Simulation summary

## InGaZnO4 (amorphous, 6.9 surface OH per nm²), Hf atom (in C6H18HfN3; bonded to 3 N, and to 2 O of the surface) of the adsorbed product of the step O-H* + Hf(NMe2)4 → O-Hf(NMe2)3* + HNMe2, 0.86 nm⁻² coverage
r2SCAN ΔSCF on r2SCAN+rVV10 geometries results
remark: its lab check passed, but had no case like this; one small patch, and a learned potential made the glass; the surface is metastable, as it has a lower form; its calibration, in a metal, may not carry over; the product may have lower forms; less sure for a transition metal in a compound
Hf 4f7/2 core-level binding energy (CLBE, from the surface's pre-adsorption vacuum level, aligned to one measured peak): 20.27 eV

## clean monoclinic HfO2(001) slab, surface Hf atom (bonded to 4 O, and to 2 O of the adsorbate; 0.8 Å below the adsorbate-free surface's top heavy atom) beside reacted acetylacetone (enol) (split into C5H7O2 (on Hf) and H (on O)), 0.95 nm⁻² coverage
HSE06 ΔSCF on r2SCAN+rVV10 geometries results
remark: its lab check passed, but had no case like this; the surface is metastable, as it has a lower form; its calibration, in a metal, may not carry over; other products may be lower; less sure for a transition metal in a compound
Hf 4f7/2 core-level binding energy (CLBE, from the surface's pre-adsorption vacuum level, aligned to one measured peak): 22.10 eV

## α-cristobalite SiO2(101) with 4.9 single silanols per nm², Hf atom (in C6H20HfN3O3Sn; bonded to 3 O and N, and to 2 O of the surface) of the adsorbed product of the step Hf-O-H* + Sn(NMe2)4 → Hf-O-Sn(NMe2)3* + HNMe2 (earlier: HfCl4 binds at O-H and loses Cl as HCl, then H2O replaces the grafted group's Cl with OH, releasing HCl (three times)), coverage 0.61 per nm²
r2SCAN ΔSCF on r2SCAN+rVV10 geometries results
remark: its lab check passed, but had no case like this; its calibration, in a metal, may not carry over; the product may have lower forms; less sure for a transition metal in a compound
Hf 4f7/2 core-level binding energy (CLBE, from the surface's pre-adsorption vacuum level, aligned to one measured peak): 22.27 eV

## bare, unpassivated (101) surface of the anatase polymorph of TiO2, Hf atom (in Cl2Hf; bonded to 2 Cl, and to 4 O of the surface) of the adsorbed product of the step HfCl3* → HfCl2* + Cl* (earlier: HfCl4 dissociates at its bond to Cl), 0.86 nm⁻² coverage
r2SCAN ΔSCF on r2SCAN+rVV10 geometries results
remark: its lab check passed, but had no case like this; its calibration, in a metal, may not carry over; the product may have lower forms; less sure for a transition metal in a compound
Hf 4f7/2 core-level binding energy (CLBE, from the surface's pre-adsorption vacuum level, aligned to one measured peak): 22.25 eV

## clean Si-Co-Si trilayer-terminated CoSi2(111), Hf atom (in Cl3Hf; bonded to 3 Cl, and to 4 Si and 3 Co of the surface) of reacted HfCl4 (split into Cl3Hf (on Co and Si) and Cl (on Co and Si)), 0.91 nm⁻² coverage
RPBE ΔSCF on r2SCAN+rVV10 geometries results
remark: its lab check passed, but had no case like this; its calibration, in a metal, may not carry over; other products may be lower; less sure for a transition metal in a compound
Hf 4f7/2 binding energy (referenced to the Fermi level, calibrated to one measured line): 15.52 eV

## adsorbate-free Si(100) with buckled Si-Si dimers in a p(2×2) arrangement, Hf atom (in C9H24HfN3; bonded to 3 N, and to Si of the surface) of the adsorbed product of the step Hf(NEtMe)4 → Hf(NEtMe)3* + NEtMe*, 0.85 nm⁻² coverage
PBEsol ΔSCF on r2SCAN+rVV10 geometries results
remark: its lab check passed, but had no case like this; its calibration, in a metal, may not carry over; the product may have lower forms; less sure, as electrons probably drifted into a level that the hole pulls down; less sure for a transition metal in a compound
Hf 4f7/2 core-level binding energy (CLBE, from the surface's pre-adsorption vacuum level, aligned to one measured peak): 20.51 eV

## amorphous Si3N4 with NH2 and NH surface densities of 4.3 and 4.3 nm⁻², respectively, Hf atom (bonded to 4 F, and to 2 N of the surface) of intact adsorbed HfF4, 0.86 nm⁻² coverage
HSE06 ΔSCF on r2SCAN+rVV10 geometries results
remark: its lab check passed, but had no case like this; one small patch, and a learned potential made the glass; the surface is metastable, as it has a lower form; its calibration, in a metal, may not carry over; less sure for a transition metal in a compound
Hf 4f7/2 core-level binding energy (CLBE, from the surface's pre-adsorption vacuum level, aligned to one measured peak): 21.22 eV

## gaseous hafnium tetraiodide (HfI4), Hf atom (bonded to 4 I), isolated gas-phase molecule
r2SCAN ΔSCF on r2SCAN+rVV10 geometries results
remark: its lab check passed, but lacked some of these elements; its calibration, in a metal, may not carry over; less sure for a transition metal in a compound
Hf 4f7/2 photoelectron peak position on a vacuum-referenced binding-energy scale calibrated with one experimental line: 23.29 eV